Computed values

NH* + O* → OH* + N* on NiSi2 (111), Si-terminated surface by optB88-vdW//rev-vdW-DF2 (remark: the same calculation in rev-vdW-DF2 missed its lab check; a lower minimum lies just before the saddle; the top lies below the separated reactants or products) -> activation barrier from the separately adsorbed reactants -0.06 eV